Simulation summary

Formula & Symmetry & Case & Method & Remark & Formation energy [eV] \\
\hline
Nb13Au3 & Pmmm & neutral V_Au (site 1 of 2), 32-atom cell, Nb-rich growth conditions & r2SCAN & - & 3.25 \\
Au14CuGe & Amm2 & neutral Au vacancy (site 3 of 7), 32-atom cell, from the pure elements & MS-B86bl & doubtful: it includes the strain energy of another functional's geometry & 0.52 \\
Mg6CuGaO8 & P4/mmm & neutral Mg vacancy (site 1 of 3), 32-atom cell, from the pure elements & PBEsol & - & 4.23 \\
Y3GeC & Cmcm & neutral N_i, 30 atoms per supercell, pure elements as reference & r2SCAN & - & -2.58 \\
Sr2AgCu3Sb4 & P-4m2 & neutral V_Cu (5-fold site), 30 atoms per supercell, pure elements as reference & optB88-vdW & doubtful: it includes the strain energy of another functional's geometry & -0.16 \\
CrCo2Ga & P4/mmm & neutral V_Cr, 32 atoms per supercell, pure elements as reference & PBEsol & - & 2.69 \\
AuGa2Se4 & P-42m & neutral Ga vacancy, 28-atom cell, from the pure elements & r2SCAN & - & 2.55 \\
TlMnVBr6 & P312 & neutral Br vacancy, 27-atom cell, from the pure elements & r2SCAN+rVV10 & doubtful: it includes the strain energy of another functional's geometry & 1.54 \\
ordered CdS0.5Te0.5 & Pmn21 & neutral Cu_i, 32 atoms per supercell, pure elements as reference & r2SCAN & - & 2.00 \\
HfTi2O6 & P1 & neutral V_O (site 3 of 6), 36 atoms per supercell, pure elements as reference & PBEsol & - & 4.75 \\
CuF3 & - & neutral V_Cu in a sheet, 32-atom cell, F-rich growth conditions & PBEsol & doubtful: two programs disagree under PBEsol & 1.19 \\
AuCu6In & P-6m2 & neutral V_Cu (site 2 of 2), 24 atoms per supercell, pure elements as reference & r2SCAN & - & 0.69 \\